- ordered TiSi0.5Ge0.5 [C2/m, monoclinic], (010) surface, 5.5 Å thin film: PET-MAD-S 1.6 (machine-learned potential) surface energy 1.7 J/m²
- zinc-blende ZnS [F-43m], (110) surface, 9.5 Å film: PET-OMat-S+D3(BJ) (machine-learned potential) surface energy 0.7 J/m²
- K3GaP2 [C2/c, monoclinic], (110) surface, 7.3 Å thin film: DFT (PBE) surface energy 0.2 J/m²
- GaInO3 [R3c], (11-20) surface, 5.3 Å film: DFT (PBEsol) surface energy 1.2 J/m²